Si in Fd-3m, interstitial Cu at the Frank partial of interstitial type, Burgers vector 1/3⟨111⟩, line along ⟨110⟩, fault plane (111), core structure: 5/7 ring, with every atom fourfold, one defect per 15.4 Å of line / DFT-r2SCAN (remark: this method missed its lab check) / Eb to the dislocation (q = +1, Eb > 0 attractive): 0.60 eV / Eb to the dislocation (q = 0, Eb > 0 attractive): 0.86 eV